MgZn3Se4 (P-43m); WC; enthalpy of formation -0.79 eV atom⁻¹
ordered NiGe<sub>0.5</sub>Si<sub>0.5</sub> (Pmn2<sub>1</sub>); LDA (remark: doubtful: it includes the strain energy of another functional's geometry); enthalpy of formation -0.41 eV atom⁻¹
TaV2B6 (R-3m); PBEsol; enthalpy of formation -0.74 eV atom⁻¹
ordered Rb<sub>1.5</sub>K<sub>0.5</sub>SeBr<sub>6</sub> (P-4m2); PET-OMat-S (machine-learned potential); enthalpy of formation -1.06 eV atom⁻¹